Calculated properties

Within r²SCAN on HSE06 geometries, a Fe-for-Hf substitution (Fe_{Hf}) in monoclinic HfO2 (charge -1, spin 5/2, about C1 symmetry, nucleus: Hf with 7 O at 2.02 to 2.26 Å, 3.81 Å from the atom with the most spin) (remark: hardly checked against measurements for such a metal; the isotropic part lacks core polarization) is found to have an isotropic hyperfine coupling constant of ¹⁷⁷Hf of 4.96 MHz and a dipolar ¹⁷⁷Hf hyperfine coupling constant T (A∥ = a_iso + 2T) of 0.35 MHz.